Simulation summary

When TiCoGe in P-62m is calculated with optB88-vdW, the density of states within about 0.2 eV of the Fermi energy is 0.843 states/eV per atom, the spin polarisation in the vicinity of the Fermi level is 12.01 % and the highest spin moment of any atom is 0.283 Bohr magnetons.